Calculated properties

At the r²SCAN on HSE06 geometries level, copper substituting for yttrium (Cu_Y) in bixbyite Y₂O₃ (charge 0, spin 1, on the Y site with 6 O at a mean 2.28 Å, about S6 symmetry, nucleus: Y with 6 O at 2.24 to 2.33 Å, 3.97 Å from the atom with the most spin, mean of 6 alike) (remark: hardly checked against measurements for such a metal; the isotropic part lacks core polarization) shows an A_iso(⁸⁹Y) of -1.47 MHz and a ⁸⁹Y dipolar hyperfine coupling constant T (A∥ = A_iso + 2T) of -0.45 MHz.